Computed values

compound	symmetry	theory	result
BiCl8O2W2	P-1	r2SCAN+U+rVV10	Bader volume averaged over Bi sites 20.7 Å3; Bader volume averaged over W sites 11.7 Å3; Bader volume averaged over O sites 13.9 Å3; Bader volume averaged over Cl sites 29.6 Å3
InNiSr	Pnma	r²SCAN	nearest-neighbour Ni–In distance 2.73 angstrom; nearest-neighbour Sr–Ni distance 3.10 angstrom
RhZr	Pnma	r²SCAN	real part ε_1 of the complex permittivity for 633 nm light 5.7; ε_2 at 633 nm 20
BiSb2Sr2	Immm	r2SCAN+rVV10	4d-projected local density of states at the Fermi level per eV per strontium atom 0.20; 6s-projected local density of states at the Fermi level per eV per bismuth atom 0.033; 6p-projected local density of states at the Fermi level per eV per bismuth atom 0.53; 5s-projected local density of states at the Fermi level per eV per antimony atom 0.052; 5p-projected local density of states at the Fermi level per eV per antimony atom 0.47